DFT results

Compound  Case  Theory  Remark  Result
α-quartz SiO<sub>2</sub>(10-10) at a vicinal silanol density of 7.6 nm⁻²  reaction O-H* + AlMe3 → O-AlMe2* + CH4 (first ligand exchange), cell cross-section 1.31 nm² parallel to the surface  ωB97M-V//r2SCAN+rVV10  r2SCAN+rVV10 missed its lab check on barriers  activation barrier (from the adsorbed state) 0.61 eV; transition-state energy (relative to the separated reactants) -0.51 eV; reverse barrier (from the adsorbed products) 2.43 eV
silicon (100) surface in the 2×1 reconstruction with one chlorine atom at each end of every dimer  etch step (*Si)2(*SiCl)SiCl + CF3(g) → (*Si)(*SiCl)SiCl(CF3) + *Si• (CF3• breaking the Si-Si back bond), computational cell spanning 1.18 nm² in the surface plane  RPBE//r2SCAN+rVV10  r2SCAN+rVV10 missed its lab check on barriers; a higher saddle may lie on the way; a lower path may exist; semilocal DFT tends to lower or remove radicals' barriers  activation barrier (from the adsorbed state) 1.77 eV; transition-state energy (relative to the separated reactants) 1.84 eV; reverse barrier 0.90 eV; overall barrier (largest rise from any state to a later one) 1.84 eV